Calculated properties

TaNb5N6 (P-62m), (0001) in-plane biaxial strain of -1.6% | revPBE | density of states within about 0.4 eV of the Fermi level: 0.188 states/eV per atom | energy relative to the unstrained cell: 12.54 meV/atom | mean in-plane stress, positive in tension: -12.10 GPa
MnFe2CoNi8 (P4/mmm) | LDA | density of states within about 0.4 eV of the Fermi level: 1.063 states/eV per atom | spin polarisation near the Fermi level: -27.07 % | largest spin moment on one atom: 2.840 μB